[LDA] polar orthorhombic (Pca21) HfO2 with Bi on 12.5% of the cation sites and compensating vacancies on 3.12% of the O sites, stress-free, one quasi-random Hf28Bi4O62 cell, uniform polarization reversal with oxygen crossing the cation planes, through Pbcm (remark: the same calculation in r2SCAN+rVV10 missed its lab check; real films switch at far lower fields): intrinsic coercive field from max. dE/dP along the path, forward switching = 18.4 MV/cm, intrinsic switching field from the maximum slope of the energy path, backward = 16.0 MV/cm
[PBEsol] wurtzite Al0.67Sc0.33N with Ga on 16.7% of the cation sites, (0001) film at 0% biaxial strain, one quasi-random Al24Sc16Ga8N48 cell, uniform polarization reversal through the layered hexagonal structure (remark: the same calculation in r2SCAN+rVV10 missed its lab check; real films switch at far lower fields): intrinsic coercive field from max. dE/dP along the path, forward switching = 20.8 MV/cm, intrinsic switching field from the maximum slope of the energy path, backward = 20.8 MV/cm
[r2SCAN] polar orthorhombic HfO₂ (space group Pca2_1) with 12.5% of the cations replaced by Sc and 6.25% of the anions replaced by F, zero stress, single Hf₂₈Sc₄O₆₀F₄ SQS, homogeneous polarization switching via the tetragonal phase (remark: the same calculation in r2SCAN+rVV10 missed its lab check; the tetragonal structure is distorted; real films switch at far lower fields): intrinsic coercive field from max. dE/dP along the path, forward switching = 22.2 MV/cm, intrinsic switching field from the maximum slope of the energy path, backward = 18.0 MV/cm
[r²SCAN+rVV10] wurtzite-structure GaN with 4.17% of its cation sites occupied by B, zero stress, single Ga₄₆B₂N₄₈ SQS, homogeneous polarization switching via the nonpolar h-BN-like phase (remark: this method missed its lab check; real films switch at far lower fields): intrinsic coercive field from max. dE/dP along the path, forward switching = 38.4 MV/cm, intrinsic switching field from the maximum slope of the energy path, backward = 38.4 MV/cm
[r2SCAN] polar o-Hf₀.₅Zr₀.₅O₂ co-doped on the cation sublattice with In (12.5%) and Nb (12.5%), zero stress, single Hf₁₂Zr₁₂In₄Nb₄O₆₄ SQS, homogeneous polarization switching via the tetragonal phase (remark: the same calculation in r2SCAN+rVV10 missed its lab check; real films switch at far lower fields): intrinsic coercive field from max. dE/dP along the path, forward switching = 8.1 MV/cm, intrinsic switching field from the maximum slope of the energy path, backward = 12.5 MV/cm
[r²SCAN+rVV10] wurtzite AlN with La on 8.33% of the cation sites, (0001) film at -2% biaxial strain, one quasi-random Al44La4N48 cell, uniform polarization reversal through the layered hexagonal structure (remark: this method missed its lab check; real films switch at far lower fields): intrinsic coercive field from max. dE/dP along the path, forward switching = 51.5 MV/cm, intrinsic switching field from the maximum slope of the energy path, backward = 49.0 MV/cm
[PBEsol] HfO₂ (polar orthorhombic Pca2₁) doped with B on 6.25% of the cation sublattice and charge-balanced by vacancies on 1.56% of O sites, no applied stress, Hf₃₀B₂O₆₃ quasirandom supercell (one configuration), homogeneous reversal via polar-spacer layer interchange (remark: the same calculation in r2SCAN+rVV10 missed its lab check; another path to the same state is lower; real films switch at far lower fields): intrinsic coercive field from max. dE/dP along the path, forward switching = 11.0 MV/cm, intrinsic switching field from the maximum slope of the energy path, backward = 3.0 MV/cm
[r²SCAN+rVV10] HfO₂ (polar orthorhombic Pca2₁) doped with Ba on 3.12% of the cation sublattice and charge-balanced by vacancies on 1.56% of O sites, (001) epitaxial film, biaxial strain of 0%, alloy modelled by one Hf₃₁BaO₆₃ SQS, spatially uniform switching via a tetragonal structure (remark: this method missed its lab check; the tetragonal structure is distorted; real films switch at far lower fields): intrinsic coercive field from max. dE/dP along the path, forward switching = 16.7 MV/cm, intrinsic switching field from the maximum slope of the energy path, backward = 7.5 MV/cm
[r²SCAN+rVV10] Hf₀.₅Zr₀.₅O₂ (polar orthorhombic Pca2₁) doped with Ga on 6.25% of the cation sublattice and charge-balanced by vacancies on 1.56% of O sites, (111) layer under equibiaxial strain of -1%, one Hf₁₅Zr₁₅Ga₂O₆₃ special quasi-random cell, domain-wall-free switching through Pbcm with oxygen displaced across the cation layers (remark: this method missed its lab check; real films switch at far lower fields): intrinsic coercive field from max. dE/dP along the path, forward switching = 15.8 MV/cm, intrinsic switching field from the maximum slope of the energy path, backward = 14.4 MV/cm
[PBEsol] wurtzite GaN with Zn on 2.08% of the cation sites and O on 2.08% of the anion sites, stress-free, one quasi-random Ga47ZnN47O cell, uniform polarization reversal through the layered hexagonal structure (remark: the same calculation in r2SCAN+rVV10 missed its lab check; real films switch at far lower fields): intrinsic coercive field from max. dE/dP along the path, forward switching = 38.6 MV/cm, intrinsic switching field from the maximum slope of the energy path, backward = 38.5 MV/cm
[r²SCAN+rVV10] polar orthorhombic (Pca21) HfO2, (111) film at -3% biaxial strain, uniform polarization reversal with oxygen crossing the cation planes, through Pbcm (remark: this method missed its lab check; real films switch at far lower fields): intrinsic coercive field from max. dE/dP along the path, forward switching = 15.4 MV/cm, intrinsic switching field from the maximum slope of the energy path, backward = 15.4 MV/cm
[r²SCAN+rVV10] ZrO₂ (polar orthorhombic Pca2₁) doped with Y on 6.25% of the cation sublattice and charge-balanced by vacancies on 1.56% of O sites, (111) layer under equibiaxial strain of -1%, one Zr₃₀Y₂O₆₃ special quasi-random cell, domain-wall-free switching through Pbcm with oxygen displaced across the cation layers (remark: this method missed its lab check; real films switch at far lower fields): intrinsic coercive field from max. dE/dP along the path, forward switching = 15.0 MV/cm, intrinsic switching field from the maximum slope of the energy path, backward = 13.5 MV/cm
[LDA] wurtzite AlN co-doped with Ca (25% of cation sites) and Si (25% of cation sites), zero stress, single Al₂₄Ca₁₂Si₁₂N₄₈ SQS, homogeneous polarization switching via the nonpolar h-BN-like phase (remark: the same calculation in r2SCAN+rVV10 missed its lab check; real films switch at far lower fields): intrinsic coercive field from max. dE/dP along the path, forward switching = 43.2 MV/cm, intrinsic switching field from the maximum slope of the energy path, backward = 31.8 MV/cm
[r²SCAN+rVV10] polar orthorhombic (Pca21) HfO2 with Dy on 6.25% of the cation sites and compensating vacancies on 1.56% of the O sites, stress-free, one quasi-random Hf30Dy2O63 cell, uniform polarization reversal with the polar and spacer layers swapping roles (remark: this method missed its lab check; another path to the same state is lower; real films switch at far lower fields): intrinsic coercive field from max. dE/dP along the path, forward switching = 17.2 MV/cm, intrinsic switching field from the maximum slope of the energy path, backward = 14.8 MV/cm
[r²SCAN+rVV10] wurtzite ZnO with Sr on 8.33% of the cation sites, stress-free, one quasi-random Zn44Sr4O48 cell, uniform polarization reversal through the layered hexagonal structure (remark: this method missed its lab check; real films switch at far lower fields): intrinsic coercive field from max. dE/dP along the path, forward switching = 18.3 MV/cm, intrinsic switching field from the maximum slope of the energy path, backward = 18.2 MV/cm
[PBEsol] wurtzite-structure GaN with 41.7% of its cation sites occupied by Sc, Ga₂₈Sc₂₀N₄₈ SQS (one configuration), (0001) film strained biaxially by 0%, homogeneous +P to -P or reverse switching through the layered hexagonal structure (remark: the same calculation in r2SCAN+rVV10 missed its lab check; real films switch at far lower fields): intrinsic coercive field from max. dE/dP along the path, forward switching = 19.6 MV/cm, intrinsic switching field from the maximum slope of the energy path, backward = 19.5 MV/cm